First-principles data

compound  theory  electron mobility from full matrix elements [cm²/(V s)]
2H-WSe2  full matrix elements in PBEsol, on HSE06's bands  200